Computed values

According to rev-vdW-DF2, tetragonal Mo2N has a calculated band gap of 0.0 eV. Experiment gives Mo2N (phase not stated) a band gap of 0 eV (a metal, no gap).

At the LDA level, Ba2MoZnN [P4/mmm] (remark: doubtful) shows a formation energy of -0.2 eV per atom.